First-principles data

LiScO2 (I41/amd, no. 141), ion: Li, by: vacancy, directions: 1 by a learned potential (on structures that it relaxed and DFT didn't) -> migration barrier for Li by vacancies along the easiest path, by a learned potential 0.82 eV